Calculated properties

According to dielectric-dependent PBE0, a Nb0.6Hf0.4O2.3/gallium nitride stack (remark: a learned potential made the glass) has a calculated Eg of the dielectric of 5.210 eV.

At the dielectric-dependent PBE0 level, an Y0.5Zr0.5O1.27N0.32/gallium nitride stack (remark: a learned potential made the glass) shows a calculated Eg of the dielectric of 4.502 eV.

According to dielectric-dependent PBE0, amorphous Ga0.6Nb0.4O1.9 on Si (remark: a learned potential made the glass; this method failed its lab check) has a calculated Eg of the dielectric of 5.676 eV.

At the dielectric-dependent PBE0 level, a Hf0.6Zr0.4O2/SiGe stack (remark: a learned potential made the glass; this method failed its lab check) shows a calculated Eg of the dielectric of 5.797 eV.